Computed values

Compound, Case, Theory, Remark, H − H(separated reactants) at 298 K [kJ/mol]
encounter complex in the gas-phase protolytic reaction of NbCl2F3 with HCl yielding NbCl3F2 and HF, S = 0, PBE0-D3(BJ)//ωB97X-D3(BJ), not checked against measurements, -15.4
the reactant complex of the gas-phase protolysis Pt(CH3)2(cod) + CH3CH2OH → Pt(CH3CH2O)(CH3)(cod) + CH4, "singlet; cod: 1,5-cyclooctadiene", ωB97M-V//ωB97X-D3(BJ), not checked against measurements, -28.6
encounter complex in the gas-phase protolytic reaction of Ni(NH2)Cl with NH3 yielding Ni(NH2)2 and HCl, triplet electronic state, r²SCAN-D4//ωB97X-D3(BJ), not checked against measurements, -106.5
intermediate of the gas-phase ligand exchange Hf(N(CH3)2)3Cp + AlH3 → HfH(N(CH3)2)3 + AlH2Cp, "2S+1 = 1, both reactant-side and product-side bonds present", r²SCAN-D4//ωB97X-D3(BJ), not checked against measurements, -38.8